First-principles data

Q: What does DFT (PBEsol) give for oxygen substituting for fluorine (O_F) (next to 1 Mn and 1 Ti) in MnTi2F9 (space group P-3m1, trigonal) (on 1 of 27 sublattice sites)?
A: The N(E) within ~0.4 eV of EF is 0.382 states/eV per atom, the spin polarization near EF is 60.82 %, the total spin magnetic moment of the cell is 17 μ_B and the largest atomic spin magnetic moment is 4.272 μ_B.